When a single W adatom on Zr(0001) is calculated with transition-state theory on RPBE with PBEsol's prefactor (remark: the same calculation in r2SCAN+rVV10 missed its lab check on barriers; the program warned about an electronic state; functionals disagree on its spin; the slab's magnetism may be an artefact; the prefactor is assumed, and may be tenfold off), the adatom-surface atom exchange rate per path at 25 °C is 11000 s⁻¹, the adatom-surface atom exchange rate per path at 100 °C is 480000 s⁻¹, the adatom-surface atom exchange rate per path at 250 °C is 3.7e+07 s⁻¹ and the adatom-surface atom exchange rate per path at 400 °C is 4.1e+08 s⁻¹.